| Formula | Space group | Method | Result |
|---|---|---|---|
| Mn3O4F2 | C2/m | r²SCAN+U | mean atoms-in-molecules (AIM) basin volume for Mn 7.4 Å³; mean atoms-in-molecules (AIM) basin volume for O 11.9 Å³; mean atoms-in-molecules (AIM) basin volume for F 11.2 Å³ |
| Rb2Ni3RhF12 | R-3m | HSE06 | computed energy band gap 0.0 eV |
| Nb5Mo4Fe | P4/mmm | r2SCAN | first-neighbor distance r(Nb–Fe) 2.73 angstrom; first-neighbor distance r(Nb–Mo) 2.76 angstrom |
| CoInSn4 | C2/c | r2SCAN | cobalt 3d occupation number per atom 8.0; DOS-weighted average of E − EF over occupied Co 3d states -1.89 eV; indium 5s occupation number per atom 1.3; DOS-weighted average of E − EF over occupied In 5s states -4.82 eV; indium 5p occupation number per atom 1.8; DOS-weighted average of E − EF over occupied In 5p states -4.04 eV |
| Y3CoGa | C2/m | r2SCAN | density of states at the Fermi energy 0.58 per eV per atom |
| YbAu | Pnma | r2SCAN | absorptive part of the interband relative permittivity at 3 eV 6.3; absorptive part of the interband relative permittivity at 5 eV 4.7 |
| Cs3Rb4NaCl8 | R-3m | r²SCAN + SOC | spin splitting of the valence band 0.00 meV; valence-band spin-splitting coefficient α 0.00 eV Å; conduction-band spin splitting 0.00 meV; linear spin-splitting coefficient of the conduction band 0.00 eV Å |
| Na2CaMnBr6 | R3 | r²SCAN+U+rVV10 | me* 28.00 m₀ |
| Nd2Ni2Al | Immm | r2SCAN | ωp 3.69 eV; rms band velocity at the Fermi level 3.90 ×10⁵ m/s; interconnect figure of merit ρλ 14.9 ×10⁻¹⁶ Ω m²; ħω_p,min 3.26 eV; Drude plasma energy (maximum over directions) 4.00 eV; best-axis ρλ 14.0 ×10⁻¹⁶ Ω m² |
| ZrTiSb | I4/mmm | r2SCAN | E_f -0.7 eV atom⁻¹ |
| Mg8PtIn5 | I-4m2 | r2SCAN | average Bader charge of Mg 1.42 e; average Bader charge of Pt -3.92 e; average Bader charge of In -1.49 e |
| VPt12In3 | P4/mmm | r2SCAN | E_f -0.5 eV atom⁻¹ |
| BaPd2Ge | Pmmn | r2SCAN | Ba 5d PDOS at EF (states/eV/Ba atom) 0.35; Pd 4d PDOS at EF (states/eV/Pd atom) 0.22; Ge 4s PDOS at EF (states/eV/Ge atom) 0.038; Ge 4p PDOS at EF (states/eV/Ge atom) 0.48 |
| Zr2Mo3Ge4 | P21/c | r2SCAN | average volume per atom 17 Å3/atom |
| Ag2Au9In | P4/mmm | r2SCAN | electronic density of states N(EF) with SO coupling 0.29 per eV per atom |
| K3Tl3VBr8 | R-3m | r²SCAN+U+rVV10 | electron eff. mass (ab plane) 2.5 m₀; conduction-band effective mass along c 3.1 m₀ |
| Y4Mg3Ag | P4/mmm | r2SCAN | E_f -0.2 eV atom⁻¹ |
| Ti2MoPd | Fm-3m | r2SCAN | wavelength of the reflectance dip 600 nm; reflectivity at the dip wavelength 54 % |
| Ta4Mn5Al | P4/mmm | r2SCAN | average Bader charge of Ta 0.66 e; average Bader charge of Mn -0.60 e; average Bader charge of Al 0.35 e |
| CsK2NpO4 | C2/m | r²SCAN+U | mean atoms-in-molecules (AIM) basin volume for Cs 34.0 Å³; mean atoms-in-molecules (AIM) basin volume for K 20.3 Å³; mean atoms-in-molecules (AIM) basin volume for Np 16.0 Å³; mean atoms-in-molecules (AIM) basin volume for O 16.6 Å³ |
| KNa2P3O6N3H3·2H2O | P-1 | r2SCAN | principal component of the electric field gradient at the potassium site 1.26 ×10²¹ V/m²; (Vxx − Vyy)/Vzz at the K site 0.59; absolute value of eQV_zz/h at the potassium nucleus 1.84 MHz; position of the highest-frequency peak in the potassium NQR spectrum 0.974 MHz |
| TiCrMn | Imma | r2SCAN | principal component of the electric field gradient at the titanium site -0.26 ×10²¹ V/m²; (Vxx − Vyy)/Vzz at the Ti site 0.31; absolute value of eQV_zz/h at the titanium nucleus 1.55 MHz; position of the highest-frequency peak in the titanium NQR spectrum 0.329 MHz; principal component of the electric field gradient at the chromium site -1.54 ×10²¹ V/m²; (Vxx − Vyy)/Vzz at the Cr site 0.44 |
| RbBr6Cl | P1 | r²SCAN+rVV10 | computed energy band gap 2.1 eV |
| BaPtBi | P-6m2 | r²SCAN+rVV10 | bulk modulus 57 GPa |
| KSmIn2Br6 | R3 | r²SCAN+rVV10 | electron eff. mass (ab plane) 1.8 m₀; conduction-band effective mass along c 1.4 m₀ |
| černýite (copper cadmium tin sulfide) | - | r2SCAN | principal component of the electric field gradient at the copper site -0.31 ×10²¹ V/m²; (Vxx − Vyy)/Vzz at the Cu site 0.00; absolute value of eQV_zz/h at the copper nucleus 1.67 MHz; position of the highest-frequency peak in the copper NQR spectrum 0.834 MHz; principal component of the electric field gradient at the cadmium site 1.45 ×10²¹ V/m²; (Vxx − Vyy)/Vzz at the Cd site 0.00 |
| La5Ag3 | P63/mcm | r2SCAN | reflectivity (450 nm) 57 %; reflectivity (550 nm) 67 %; reflectivity (633 nm) 68 %; reflectivity (650 nm) 68 % |
| CuSO4 (copper(II) sulfate) | P21/m | r²SCAN+rVV10 | me* along b 8.1 m₀ |
| VCrC2 | R-3m | r2SCAN | average Bader charge of V 1.65 e; average Bader charge of Cr 1.40 e; average Bader charge of C -1.52 e |
| LiLa2RuO6 | P21/c | r2SCAN | density-of-states mass of conduction electrons 3.5 m₀; conduction-band effective DOS at 300 K 1.6e+20 cm⁻³; energy separation to the next conduction band of the same spin 0.10 eV; mh* 4.1 m₀; DOS effective mass m*_DOS (holes) 4.6 m₀; effective valence band density of states (300 K) 2.5e+20 cm⁻³ |
| Sc2RhAl3 | P63/mmc | r2SCAN | saturation magnetization 0.037 T; spin polarization P at the Fermi energy 20 % |
| ZrNb2V9 | R-3m | r2SCAN | mean atoms-in-molecules (AIM) basin volume for Zr 15.1 Å³; mean atoms-in-molecules (AIM) basin volume for Nb 18.2 Å³; mean atoms-in-molecules (AIM) basin volume for V 14.7 Å³ |